DFT (PBEsol) predicts that orthorhombic SnPd2Ca2 in Immm, orthorhombic has a formation energy of -0.78 eV/atom.

SCAN gives hexagonal Au2Ta in P6/mmm, hexagonal a formation energy of -0.14 eV/atom.

hybrid DFT (HSE06) predicts that orthorhombic Ni2InCa2 in Immm, orthorhombic has a formation energy of -0.25 eV/atom.

hybrid DFT (HSE06) gives orthorhombic SnRh5 in Cmmm, orthorhombic a formation energy of -0.26 eV/atom.

optB86b-vdW predicts that MnP-type ZrTe in Pnma has a formation energy of -0.92 eV/atom.

BEEF-vdW gives monoclinic ordered TaSi0.5Ge1.5 in Cm, monoclinic a formation energy of -0.17 eV/atom.

PET-OMat-S (machine-learned potential) gives tetragonal NiPtRuW in I-4m2, tetragonal a formation energy of -0.16 eV/atom.

DFT (PBEsol) predicts that orthorhombic Ga2STe2 in Imm2, orthorhombic has a formation energy of -0.39 eV/atom.

r²SCAN+SOC predicts that orthorhombic ordered In0.5Al0.5BSbP in Pmm2, orthorhombic has a formation energy of 0.11 eV/atom.

DFT (r2SCAN) gives rhombohedral Pt3Sr2Ge in R-3m, rhombohedral a formation energy of -0.88 eV/atom.

hybrid DFT (HSE06) gives rhombohedral In4BNP4 in R3m, rhombohedral a formation energy of 0.06 eV/atom.

DFT (LDA) predicts that cubic Ru2Si in Fm-3m, cubic has a formation energy of -0.05 eV/atom.

DFT (PBEsol) predicts that tetragonal Ga5HfY2 in I4mm, tetragonal has a formation energy of -0.57 eV/atom.

PET-OMat-S (machine-learned potential) predicts that monoclinic ordered HfTa0.5Nb0.5Si0.5Ge0.5 in C2/c, monoclinic has a formation energy of -0.63 eV/atom.

optB86b-vdW predicts that LiAgHgSiSe3Te in P1 has a formation energy of -0.39 eV/atom.

hybrid DFT (HSE06) gives Li2ZnGeS2Se2 in C2 (remark: doubtful: it includes the strain energy of another functional's geometry) a formation energy of -0.93 eV/atom.

DFT (r2SCAN) gives CdTl4Sb4Se in R3m a formation energy of -0.04 eV/atom.

MACE-MPA-0 (machine-learned potential) predicts that monoclinic ordered Mg2In0.5Ga0.5AsN4 in Pm, monoclinic has a formation energy of -0.45 eV/atom.

OFR2 predicts that tetragonal ZnPtMg2Sr in I4mm, tetragonal has a formation energy of -0.50 eV/atom.

PET-OMAD-S (machine-learned potential) predicts that TiW2CN2 in Amm2 has a formation energy of -0.61 eV/atom.

DFT (LDA) gives monoclinic Al3MgSr2 in Cm, monoclinic (remark: doubtful: it includes the strain energy of another functional's geometry) a formation energy of -0.21 eV/atom.

AM05 gives Ni3Sn-type InTi3 a formation energy of -0.17 eV/atom.

DFT (r2SCAN) predicts that hexagonal Lu2NS in P63/mmc, hexagonal has a formation energy of -2.07 eV/atom.

hybrid DFT (HSE06) gives Ge3InGaTe6 in R3m (remark: doubtful: it includes the strain energy of another functional's geometry) a formation energy of -0.16 eV/atom.